Simulation summary

Compound & Space group & System & Functional & E_ZPL (electron capture, initial charge 0) [eV] & Franck-Condon shift dFC for capture of an electron by a center of charge 0 [eV] & ⟨ħω⟩ (e⁻ capture, initial q = 0) [meV] & S (Huang–Rhys, lower bound) for e⁻ capture at q = 0 & Classical electron capture barrier ΔEb (initial charge 0) [eV] & PL peak position for radiative electron capture by the 0 charge state [eV] \\
\hline
2H-WSe₂ & P6₃/mmc & Si_Se center & DD-RSH-CAM & 0.92 & 0.27 & 34 & 7.7 & 0.40 & 0.65 \\